| formula | space group | method | result |
|---|---|---|---|
| Ta5RhIr4 | P4/mmm | DFT (r2SCAN) | states at the Fermi level per eV per atom of its element (Ta 5d) 0.85; states at the Fermi level per eV per atom of its element (Rh 4d) 0.38; states at the Fermi level per eV per atom of its element (Ir 5d) 0.35 |
| PdPtCuIn | F-43m | DFT (r2SCAN) | states at the Fermi level per eV per atom of its element (Pd 4d) 0.31; states at the Fermi level per eV per atom of its element (Pt 5d) 0.34; states at the Fermi level per eV per atom of its element (Cu 3d) 0.12; states at the Fermi level per eV per atom of its element (In 5s) 0.064; states at the Fermi level per eV per atom of its element (In 5p) 0.42 |
| TiMnPd2 | I4/mmm | DFT (r2SCAN) | states at the Fermi level per eV per atom of its element (Ti 3d) 0.83; states at the Fermi level per eV per atom of its element (Mn 3d) 0.33; states at the Fermi level per eV per atom of its element (Pd 4d) 0.14 |
| Hf2Ni2Ag | P4/mbm | DFT (r2SCAN) | states at the Fermi level per eV per atom of its element (Hf 5d) 0.85; states at the Fermi level per eV per atom of its element (Ni 3d) 0.32; states at the Fermi level per eV per atom of its element (Ag 4d) 0.081 |
| YSc5Ni4 | P4/mmm | DFT (r2SCAN) | states at the Fermi level per eV per atom of its element (Y 4d) 1.53; states at the Fermi level per eV per atom of its element (Sc 3d) 0.70; states at the Fermi level per eV per atom of its element (Ni 3d) 0.47 |
| Sc3CoAl | C2/m | DFT (r2SCAN) | states at the Fermi level per eV per atom of its element (Sc 3d) 0.74; states at the Fermi level per eV per atom of its element (Co 3d) 0.55; states at the Fermi level per eV per atom of its element (Al 3p) 0.41 |
| BaAg2BiP | P4/nmm | r2SCAN+rVV10 | states at the Fermi level per eV per atom of its element (Ba 5d) 0.12; states at the Fermi level per eV per atom of its element (Ag 4d) 0.065; states at the Fermi level per eV per atom of its element (Bi 6s) 0.048; states at the Fermi level per eV per atom of its element (Bi 6p) 0.49; states at the Fermi level per eV per atom of its element (P 3p) 0.35 |
| La2Zn2Sn | Cmmm | DFT (r2SCAN) | states at the Fermi level per eV per atom of its element (La 5d) 1.20; states at the Fermi level per eV per atom of its element (La 4f) 0.11; states at the Fermi level per eV per atom of its element (Zn 3d) 0.012; states at the Fermi level per eV per atom of its element (Sn 5s) 0.023; states at the Fermi level per eV per atom of its element (Sn 5p) 0.21 |
| Ca3Ag2Au4 | C2/m | DFT (r2SCAN) | states at the Fermi level per eV per atom of its element (Ca 3d) 0.27; states at the Fermi level per eV per atom of its element (Ag 4d) 0.028; states at the Fermi level per eV per atom of its element (Au 5d) 0.042 |
| YScAuIn | F-43m | DFT (r2SCAN) | states at the Fermi level per eV per atom of its element (Y 4d) 0.66; states at the Fermi level per eV per atom of its element (Sc 3d) 0.98; states at the Fermi level per eV per atom of its element (Au 5d) 0.10; states at the Fermi level per eV per atom of its element (In 5s) 0.022; states at the Fermi level per eV per atom of its element (In 5p) 0.19 |
| Sr2Rh4GaSn3 | P-4m2 | DFT (r2SCAN) | states at the Fermi level per eV per atom of its element (Sr 4d) 0.38; states at the Fermi level per eV per atom of its element (Rh 4d) 0.46; states at the Fermi level per eV per atom of its element (Ga 4s) 0.070; states at the Fermi level per eV per atom of its element (Ga 4p) 0.51; states at the Fermi level per eV per atom of its element (Sn 5s) 0.052; states at the Fermi level per eV per atom of its element (Sn 5p) 0.41 |
| Au6ZnBi | P4/mmm | DFT (r2SCAN) | states at the Fermi level per eV per atom of its element (Au 5d) 0.10; states at the Fermi level per eV per atom of its element (Zn 3d) 0.007; states at the Fermi level per eV per atom of its element (Bi 6s) 0.036; states at the Fermi level per eV per atom of its element (Bi 6p) 0.77 |
| CuCoIrS4 | Imma | DFT (r2SCAN) | states at the Fermi level per eV per atom of its element (Cu 3d) 0.59; states at the Fermi level per eV per atom of its element (Co 3d) 0.48; states at the Fermi level per eV per atom of its element (Ir 5d) 0.85; states at the Fermi level per eV per atom of its element (S 3p) 0.60 |
| Pd4PtAg | Fddd | DFT (r2SCAN) | states at the Fermi level per eV per atom of its element (Pd 4d) 1.02; states at the Fermi level per eV per atom of its element (Pt 5d) 1.23; states at the Fermi level per eV per atom of its element (Ag 4d) 0.15 |
| VRh2Ir8 | C2/m | DFT (r2SCAN) | states at the Fermi level per eV per atom of its element (V 3d) 0.80; states at the Fermi level per eV per atom of its element (Rh 4d) 1.09; states at the Fermi level per eV per atom of its element (Ir 5d) 0.79 |
| Y3FeGa3Sn2 | P-62m | DFT (r2SCAN) | states at the Fermi level per eV per atom of its element (Y 4d) 0.37; states at the Fermi level per eV per atom of its element (Fe 3d) 0.94; states at the Fermi level per eV per atom of its element (Ga 4s) 0.013; states at the Fermi level per eV per atom of its element (Ga 4p) 0.053; states at the Fermi level per eV per atom of its element (Sn 5s) 0.002; states at the Fermi level per eV per atom of its element (Sn 5p) 0.073 |
| Zr3NbMn8 | Cm | DFT (r2SCAN) | states at the Fermi level per eV per atom of its element (Zr 4d) 0.79; states at the Fermi level per eV per atom of its element (Nb 4d) 0.95; states at the Fermi level per eV per atom of its element (Mn 3d) 0.50 |
| Sc8Ge3SiTe4 | R-3m | DFT (r2SCAN) | states at the Fermi level per eV per atom of its element (Sc 3d) 0.17; states at the Fermi level per eV per atom of its element (Ge 4s) 0.00; states at the Fermi level per eV per atom of its element (Ge 4p) 0.11; states at the Fermi level per eV per atom of its element (Si 3p) 0.099; states at the Fermi level per eV per atom of its element (Te 5s) 0.001; states at the Fermi level per eV per atom of its element (Te 5p) 0.068 |
| Ca2MgAu3Ga4 | P-4m2 | DFT (r2SCAN) | states at the Fermi level per eV per atom of its element (Ca 3d) 0.41; states at the Fermi level per eV per atom of its element (Au 5d) 0.11; states at the Fermi level per eV per atom of its element (Ga 4s) 0.052; states at the Fermi level per eV per atom of its element (Ga 4p) 0.65 |
| Hf2Cu3Ag | P4mm | DFT (r2SCAN) | states at the Fermi level per eV per atom of its element (Hf 5d) 0.79; states at the Fermi level per eV per atom of its element (Cu 3d) 0.072; states at the Fermi level per eV per atom of its element (Ag 4d) 0.060 |
| Sr2Ca2Mn3FeO12 | Pm | r2SCAN+U | states at the Fermi level per eV per atom of its element (Sr 4d) 0.002; states at the Fermi level per eV per atom of its element (Ca 3d) 0.002; states at the Fermi level per eV per atom of its element (Mn 3d) 0.027; states at the Fermi level per eV per atom of its element (Fe 3d) 0.15; states at the Fermi level per eV per atom of its element (O 2p) 0.073 |
| Pt3ZnB | C2/m | DFT (r2SCAN) | states at the Fermi level per eV per atom of its element (Pt 5d) 0.25; states at the Fermi level per eV per atom of its element (Zn 3d) 0.013; states at the Fermi level per eV per atom of its element (B 2p) 0.18 |
| Ca3Cd2In | Cmmm | DFT (r2SCAN) | states at the Fermi level per eV per atom of its element (Ca 3d) 0.52; states at the Fermi level per eV per atom of its element (Cd 4d) 0.006; states at the Fermi level per eV per atom of its element (In 5s) 0.040; states at the Fermi level per eV per atom of its element (In 5p) 0.48 |
| Rb6NbI12 | R-3 | r2SCAN+rVV10 | states at the Fermi level per eV per atom of its element (Nb 4d) 0.12; states at the Fermi level per eV per atom of its element (I 5p) 1.17 |